Simulation summary

Q: What does HSE06 give for the (010) facet of HfSe3 in Cmcm (terminated by 2 Se, with Hf beneath, from the bulk band edges)?
A: The conduction band minimum below the vacuum level is 4.86 eV.